Crystal, Symmetry, System, Functional, Remark, Result
TiNi6Zn5, Cmmm, "(100) surface, no spin", r²SCAN, -, work function 4.19 eV
BaO4Sn3, P-62c, -, r²SCAN, -, bulk modulus 40 GPa
Li4Pr3Ge4, Immm, (121) surface, r²SCAN, -, adsorption energy of whole H2O in r2SCAN -0.92 eV
Ca47MnO16Sn16, I4/mmm, -, r²SCAN, -, shear modulus 51 GPa; Young's modulus 119 GPa
Al3PtZr2, R-3m, (11-20)-oriented surface, r²SCAN, -, surface energy 1.93 J/m²
sodium cyanamide (Na2CN2), C2/m, -, r²SCAN, -, density 2.24 g/cm³; energy above competing phases -161 meV/atom; cohesive energy 4.45 eV/atom
C16SrTa8Ti7, P-1, (301)-oriented surface, PBEsol, -, surface energy 1.43 J/m²
Ce2Cu5Ni5, Pmmm, "(011)-oriented surface, slab: large", RPBE, -, adsorption energy of C by RPBE 1.61 eV; adsorption energy of O by RPBE -2.29 eV; adsorption energy of C less that of O by RPBE 3.905 eV
Ge4Sc2Zr3, P2_1/c, (100)-oriented surface, PBEsol, -, surface energy 1.49 J/m²
CoCu2O3, Pmmn, -, r²SCAN, -, bulk modulus 117 GPa
AlCa5O25Si5TaTi3, P-1, -, "r2SCAN+U, scaled to measurement", -, energy of Mn²⁺'s emission from r2SCAN+U 1.92 eV
SnIr2O6, C2/m, (101) surface, r2SCAN+rVV10, -, surface energy 1.92 J/m²
PuAg2, Immm, -, r²SCAN, -, formation energy -0.10 eV per atom
Al5Pd2Sr, Immm, (011)-oriented surface, r²SCAN, -, work function 2.85 eV
Fe6Ge6Sc, P6/mmm, "neutral Fe vacancy, μ_Fe at the Fe-rich limit", r²SCAN, -, formation energy 1.00 eV
GeHf, Pnma, "(001)-oriented surface, slab: large", RPBE, -, adsorption energy of H by RPBE 0.10 eV
Y2Cu16Al, R3m, -, r²SCAN, -, magnetic moment 0.00 μB per atom
B32Ga4Ni36S, Pm, treated as non-magnetic, r²SCAN, -, volume 8.6 Å³ per atom
o-B3Ni4, -, interstitial H atom, r²SCAN, -, binding energy of one added H atom -1.10 eV; volume that one added H atom takes up 3.2 Å³; change of the cell's net moment with one H atom added 0.00 μB
Al15Ge16NiO48, C2, -, r²SCAN, -, largest atomic moment 0.85 μB; magnetisation 0.01 T; lead of parallel spins over the best other order 486 meV per magnetic atom
CGaHf2, P6_3/mmc, -, PBEsol, -, formation energy -0.81 eV per atom
N4O8Zr7, P1, interstitial Se atom, r²SCAN, with the framework broken, binding energy of one added Se atom -4.47 eV
Ni13Pt2, P-1, -, r²SCAN, -, elongation of the equilibrium shape 1.094; flatness of the equilibrium shape 1.03; share of the equilibrium shape on its main form of face 16 %; mean surface energy of the equilibrium shape 2.03 J/m²; formation energy of a 5 nm particle 0.232 eV per atom; sphericity of the equilibrium shape 0.94
LuOsTm, Pnma, (112)-oriented surface, r²SCAN, -, surface energy 1.33 J/m²